First-principles data

When RhCo7 in Fm-3m is calculated with r²SCAN, the E_form is -0.01 eV/atom. We ran rSCAN on Cd2SeTe in I-42d and found that its calculated direct gap Eg,dir is 0.975 eV. We ran PET-OMat-S (machine-learned potential) on ScAl2N3 in I-4m2 (-0.75% [100] uniaxial strain) and found that its volume per atom is 11.9 Å³ per atom. When Ta2TiSnS8 in P-1 is calculated with r²SCAN+D3(BJ), the E_form is -1.13 eV/atom.